Compound & Space group & System & Functional & Remark & Result \\
\hline
orthorhombic Hf$_{0.5}$Zr$_{0.5}$O$_{2}$ (space group Pbca, antipolar) & - & clamped to the polar phase's (001) plane at +2% biaxial strain, in its own lowest orientation, one quasi-random Hf16Zr16O64 cell & r²SCAN+rVV10 & not checked against measurements & smallest pseudocubic lattice constant 4.934 Å; intermediate edge length of the pseudocubic cell 5.141 Å; largest of the three pseudocubic cell lengths 5.355 Å \\
gas-phase reaction SeMe(NMe2) → SeMe + NMe2 & - & - & PBE0-D3(BJ) & - & length of the Se-N bond to the dissociating ligand before dissociation 1.839 Å; summed Wiberg-Mayer bond order to the departing ligand 0.95; relaxed force constant of the bond that breaks 282 N/m; net charge on the dissociating ligand in the undissociated reactant from Bader analysis -0.34 e; electronic bond dissociation energy without fragment relaxation 221 kJ mol⁻¹ \\
Rh & No. 225 & point defect S$_\text{i}$, most stable site, S next to 6 Rh, S taken from H2S with release of H2 & RPBE on rescaled r²SCAN geometries & not checked against measurements & heat of solution without zero-point correction 2.06 eV; zero-point-corrected dissolution energy (zero-point term from r²SCAN) 2.01 eV \\
anatase TiO2 with 1 Mg for Ti and 1 W for Ti in 8 formula units & - & lowest arrangement found, stress-free, space group P-42m, the ideal anatase cell's axes a ≤ b, single domain at 0 K and fixed strain & r²SCAN+rVV10 with PBEsol's Born charges and ε∞ & this method missed its lab check & ΔD/(ε$_{0}$ ΔE) along b between E = ±1 MV/cm 47.1; P$_{ind}$ along b at 1 MV/cm 4.08 μC/cm2; b-axis energy storage density (ESD) at 1 MV/cm 2.02 J/cm³ \\
the aqueous cleavage of the Si-O bond of Si(OSiH3)3-OH (a cluster model of SiO2) by HF with H3PO4 & - & 3 further explicit waters, etchant at 1 mol/L, its parts already together, associative path & LC-ωPBE-D3(BJ)/SMD//B3LYP-D4 & this method missed its lab check & ΔG‡ at 25 °C (maximum rise in G from the reactants or any prior minimum) 55.6 kJ mol⁻¹; log10 of the Eyring rate constant per bond (s⁻¹) at 25 °C and 1 M preassociated etchant 3.0 \\
gas-phase reaction Ir(iPr-amd)(C2H4)2 → Ir(iPr-amd)(C2H4) + C2H4 & - & iPr-amd: N,N'-diisopropylacetamidinato & PBE0-D3(BJ) & not checked against measurements & bond dissociation enthalpy, ΔH_298 204.8 kJ mol⁻¹; reaction entropy at 298 K and 1 bar 198 J/(mol K) \\
clean strained Ge(001)-(2×1), ε$_{∥}$ = −3.0% & - & reaction AsH3(g) → AsH2* + H* (dissociative adsorption) at the two atoms of one dimer (bare Ge and bare Ge), 2.41 nm² cell & transition-state theory on rev-vdW-DF2//r²SCAN+rVV10 & r2SCAN+rVV10 missed its lab check on barriers & log₁₀ of the rate of crossing the barrier from the gas, per free site, in s⁻¹, at p = 1 Torr and T = 300 °C 0.7; log₁₀ of the rate of crossing the barrier from the gas, per free site, in s⁻¹, at p = 1 Torr and T = 400 °C 0.9; log₁₀ of the rate of crossing the barrier from the gas, per free site, in s⁻¹, at p = 1 Torr and T = 500 °C 1.1; common logarithm of the rate constant in s⁻¹ for the adsorbed reactant to cross the barrier at 300 °C 6.2; common logarithm of the rate constant in s⁻¹ for the adsorbed reactant to cross the barrier at 400 °C 7.1; common logarithm of the rate constant in s⁻¹ for the adsorbed reactant to cross the barrier at 500 °C 7.8 \\
overlayer of HfO$_{2}$ on (001)-oriented GaAs terminated by gallium atoms & - & Hf atom (bonded to 7 O at 1.99 to 2.83 Å; 2.9 Å into the amorphous HfO2 from the interface) in a stack & PBEsol ΔSCF on HSE06 geometries & atoms' shifts narrowly missed their lab check; one small model of the interface; the frozen core made Hf's shifts 21% too large in test molecules & Hf 4f core-electron binding energy shift (ΔCEBE), with the a-HfO$_{2}$ interior average set to zero -0.23 eV; Hf 4f BE shift due to initial-state effects, relative to the average BE inside the a-HfO$_{2}$ layer -0.17 eV; final-state part of the Hf 4f CLS (vs. a-HfO$_{2}$ interior mean) -0.06 eV \\